Simulation summary

Within ωB97M-V/SMD//B3LYP-D4, the transition state in the aqueous cleavage of the Ga-N bond of [Ga(OH)3-NH2]⁻ (a cluster model of GaN in an alkali) by water (3 further explicit waters, in pure water, hydrolysis; at this point: Ga-N breaks) is found to have a Wiberg bond index (WBI) for the Ga-N bond to the departing group of 0.12, a partial charge on the central Ga from IAO population analysis of 1.30 e and a partial charge on the leaving nitrogen from intrinsic atomic orbital analysis of -0.83 e.
Within ωB97M-V/SMD//B3LYP-D4, the transition state in the aqueous cleavage of the Ga-N bond of Ga(OH)2(H2O)-NH2 (a cluster model of GaN) by acid hydrolysis with H3O⁺ (3 further explicit waters, etchant at 1 mol/L, hydrolysis; at this point: Ga-N breaks and H transfer) is found to have a Wiberg bond index (WBI) for the Ga-N bond to the departing group of 0.13, a partial charge on the central Ga from IAO population analysis of 1.40 e and a partial charge on the leaving nitrogen from intrinsic atomic orbital analysis of -0.83 e.